We ran r²SCAN linear response on perovskite NdCuO3 [Pnma] and found that its magnon bandwidth by linear response is 516 meV, its Curie-Weiss temperature by linear response is -757 K, its magnon speed by linear response is 177.5 km/s and its mean-field Néel temperature by linear response is 947 K.

When Cs3Co2Fe3O10 [I-42d, No. 122] is calculated with r²SCAN linear response, the magnon bandwidth by linear response is 295 meV, the Curie-Weiss temperature by linear response is -2069 K and the magnon speed by linear response is 87.5 km/s.

We ran r²SCAN linear response on RbFeO2 [Ima2, No. 46] and found that its magnon bandwidth by linear response is 185 meV, its Curie-Weiss temperature by linear response is -1519 K and its magnon speed by linear response is 59.6 km/s.

When Eu2NBr [P6_3/mmc, No. 194] (transition: Curie) is calculated with the spins' linear response (PBE+U, then linear spin waves), the magnon bandwidth by linear response is 13 meV and the spin-wave stiffness by linear response is 18 meV Å².

When NaNiF4 [Cmc2_1, No. 36] is calculated with r²SCAN linear response, the magnon bandwidth by linear response is 218 meV, the Curie-Weiss temperature by linear response is -199 K, the magnon speed by linear response is 84.7 km/s and the mean-field Néel temperature by linear response is 301 K.

When Rb2NiPdF6 [P4/mmm] is calculated with r²SCAN linear response, the magnon bandwidth by linear response is 335 meV, the Curie-Weiss temperature by linear response is -626 K and the magnon speed by linear response is 68.8 km/s.

When BaFe2AsTe2 [Cmcm] is calculated with r²SCAN linear response, the magnon bandwidth by linear response is 344 meV, the Curie-Weiss temperature by linear response is -1097 K and the magnon speed by linear response is 89.6 km/s.

When KTiTe2 [R3m, No. 160] is calculated with r²SCAN linear response, the magnon bandwidth by linear response is 580 meV, the Curie-Weiss temperature by linear response is 649 K and the mean-field Néel temperature by linear response is 651 K.

When TlPdF3 [Pm-3m] is calculated with r²SCAN linear response, the magnon bandwidth by linear response is 356 meV, the Curie-Weiss temperature by linear response is -985 K and the magnon speed by linear response is 134.9 km/s.

When In2CrAsTe3 [R3m, No. 160] is calculated with r²SCAN linear response, the magnon bandwidth by linear response is 150 meV and the Curie-Weiss temperature by linear response is 572 K.

We ran r²SCAN linear response on BaMnBeAs2 [I-4m2] and found that its magnon bandwidth by linear response is 101 meV, its Curie-Weiss temperature by linear response is -751 K and its magnon speed by linear response is 43.3 km/s.

We ran r²SCAN linear response on BaFe2O4 [P6_322, No. 182] and found that its magnon bandwidth by linear response is 192 meV, its Curie-Weiss temperature by linear response is -1541 K and its magnon speed by linear response is 60.1 km/s.

We ran r²SCAN linear response on NaFeO2 [Pmc2_1, No. 26] and found that its magnon bandwidth by linear response is 157 meV, its Curie-Weiss temperature by linear response is -1364 K and its magnon speed by linear response is 50.5 km/s.

We ran r²SCAN linear response on WMoCl6 [P312, No. 149] and found that its magnon bandwidth by linear response is 96 meV, its Curie-Weiss temperature by linear response is -489 K and its magnon speed by linear response is 36.8 km/s.

When K2CoPdF6 [R32] is calculated with r²SCAN linear response, the magnon bandwidth by linear response is 362 meV, the Curie-Weiss temperature by linear response is -452 K, the magnon speed by linear response is 39.1 km/s and the mean-field Néel temperature by linear response is 919 K.

When CaReO3 [R-3c, No. 167] is calculated with r²SCAN linear response, the magnon bandwidth by linear response is 274 meV, the Curie-Weiss temperature by linear response is -960 K and the magnon speed by linear response is 94.4 km/s.

When CoF3 [P4/mbm, No. 127] is calculated with r²SCAN linear response, the magnon bandwidth by linear response is 107 meV, the Curie-Weiss temperature by linear response is -607 K and the magnon speed by linear response is 35.8 km/s.

We ran r²SCAN linear response on SrReO3 [Pnma, No. 62] and found that its magnon bandwidth by linear response is 322 meV, its Curie-Weiss temperature by linear response is -1041 K, its magnon speed by linear response is 113.1 km/s and its mean-field Néel temperature by linear response is 1394 K.

When Y2FeGa6 [Fm-3m] (transition: Curie) is calculated with r²SCAN linear response, the magnon bandwidth by linear response is 128 meV.

When K2MoCl6 [I4/mmm, No. 139] is calculated with r²SCAN linear response, the magnon bandwidth by linear response is 10 meV, the Curie-Weiss temperature by linear response is -41 K and the magnon speed by linear response is 7.9 km/s.

We ran the spins' linear response (PBE+U, then linear spin waves) on KSr2GdTe4 [I4/mmm, No. 139] (transition: Néel) and found that its magnon bandwidth by linear response is 1 meV and its magnon speed by linear response is 0.8 km/s.

When Ca2NiO2Cl2 [I4/mmm, No. 139] is calculated with r²SCAN linear response, the magnon bandwidth by linear response is 142 meV, the Curie-Weiss temperature by linear response is -439 K and the magnon speed by linear response is 60.6 km/s.

When LiNbO3-type LiOsO3 is calculated with r²SCAN linear response, the magnon bandwidth by linear response is 263 meV.

We ran r²SCAN linear response on RbMnP [P4/nmm, No. 129] and found that its magnon bandwidth by linear response is 136 meV and its Curie-Weiss temperature by linear response is -2277 K.

We ran r²SCAN linear response on CaVHO2 [P4/mmm] and found that its magnon bandwidth by linear response is 261 meV, its Curie-Weiss temperature by linear response is -765 K and its magnon speed by linear response is 101.7 km/s.

We ran r²SCAN linear response on NaNiH3 [Pm-3m, No. 221] and found that its magnon bandwidth by linear response is 630 meV, its Curie-Weiss temperature by linear response is -1084 K and its magnon speed by linear response is 205.6 km/s.

We ran r²SCAN linear response on PbOs2O6 [R32, No. 155] and found that its magnon bandwidth by linear response is 277 meV, its Curie-Weiss temperature by linear response is -637 K and its magnon speed by linear response is 89.9 km/s.

When SrMnCl5 [Pmmm] is calculated with r²SCAN linear response, the magnon bandwidth by linear response is 44 meV, the Curie-Weiss temperature by linear response is -293 K and the magnon speed by linear response is 31.0 km/s.

When AcCuO3 [Pm-3m, No. 221] is calculated with r²SCAN linear response, the magnon bandwidth by linear response is 457 meV, the Curie-Weiss temperature by linear response is -732 K and the magnon speed by linear response is 167.8 km/s.

We ran r²SCAN linear response on KFeO2 [I-42d, No. 122] and found that its magnon bandwidth by linear response is 173 meV, its Curie-Weiss temperature by linear response is -1424 K and its magnon speed by linear response is 52.4 km/s.

We ran r²SCAN linear response on Rb2CoPtF6 [P4/mmm, No. 123] and found that its magnon bandwidth by linear response is 253 meV, its Curie-Weiss temperature by linear response is -471 K and its magnon speed by linear response is 42.2 km/s.

When CoRh2S4 (Fd-3m) is measured, the Curie-Weiss temperature is -400 K (spinel, Curie-Weiss range 450-800 K). We ran r²SCAN linear response on thiospinel CoRh2S4 and found that its magnon bandwidth by linear response is 66 meV, its Curie-Weiss temperature by linear response is -265 K and its magnon speed by linear response is 31.2 km/s.